DFT results

A freestanding sheet of zirconium pentatelluride (Cmcm) (2 monolayers) was studied in PBE+D3(BJ) (remark: doubtful: the gap is so narrow that the bands may be crossed or inverted), where its calculated Eg (direct) equals 0.088 eV. Experiment gives ZrTe5 (Cmcm) a band gap of 0.08 eV (monolayer, 2D topological insulator gap, at surface step edge).